- (100) PtAg$_{2}$ surface (P2/m), t$_{film}$ = 13.8 Å: r2SCAN ⟨d$_{NN}$⟩ 2.787 Å, vertical distance between the film's topmost and bottommost nuclei 11.96 Å, min. internuclear distance 2.708 Å
- MgSc$_{3}$Ru$_{2}$ (P4/mmm): r²SCAN+rVV10 electronic DOS in a window of about ±0.4 eV centered on the Fermi energy 0.521 states/eV per atom
- B20 CoSi, substitutional Bi impurity at the Co site, sublattice concentration 1/16: PBEsol+DMFT max. long-lived d moment (PM state) 0.095 Bohr magnetons, largest unscreened (instantaneous) d-shell local moment 1.339 Bohr magnetons
- (110) Ti$_{5}$Ni$_{3}$ surface (P4/mmm), t$_{film}$ = 4.2 Å: r2SCAN electronic DOS in a window of about ±0.2 eV centered on the Fermi energy 1.011 states/eV per atom
- Tl$_{2}$InBiBr$_{6}$ (R3), substitutional I impurity at the Br site (site 2 of 2), sublattice concentration 1/18: r2SCAN lattice constant a 8.155 Å, lattice constant c 20.73 Å, ⟨d$_{NN}$⟩ (dopant site, 4-fold coordination) 3.372 Å, relative change in volume per atom 0.762 %
- CsCl-type RhIn (Pm-3m), Ru substituting for In, 1 in 16: PBEsol energy of substitution 2.37 eV
- (010) In$_{3}$BAs$_{2}$Sb$_{2}$ surface (Cm), t$_{film}$ = 6.3 Å: PBEsol ionization potential 4.80 eV
- SnGe$_{5}$Si$_{2}$ (Amm2): r2SCAN lattice constant a 4.041 Å, lattice parameter b 8.126 Å, lattice constant c 11.47 Å